First-principles data

Ti6AgSb2 (titanium silver antimonide) in P-62m, 121Sb Mössbauer parameters by r2SCAN → isomer shift against InSb (Sb) 2.14 mm/s, quadrupole coupling (Sb) -3.19 mm/s, field gradient Vzz (Sb) 7.27 ×10²¹ V/m², field gradient's asymmetry (Sb) 0.00
Mg14SnSb (magnesium tin antimonide) in P-6m2, 121Sb Mössbauer parameters by r2SCAN → isomer shift against InSb (Sb) -0.99 mm/s, quadrupole coupling (Sb) -3.10 mm/s, field gradient Vzz (Sb) 7.07 ×10²¹ V/m², field gradient's asymmetry (Sb) 0.00
ZnBa2SbSe5 in Cmc21, 121Sb Mössbauer parameters by r²SCAN+rVV10 → isomer shift against InSb (Sb) -4.03 mm/s, quadrupole coupling (Sb) 3.52 mm/s, field gradient Vzz (Sb) -8.03 ×10²¹ V/m², field gradient's asymmetry (Sb) 0.41
KAgSbSe3 in P21/m, 121Sb Mössbauer spectrum by r²SCAN+rVV10 → isomer shift against InSb (Sb) -5.58 mm/s, quadrupole coupling (Sb) 1.22 mm/s, field gradient Vzz (Sb) -2.79 ×10²¹ V/m², field gradient's asymmetry (Sb) 0.10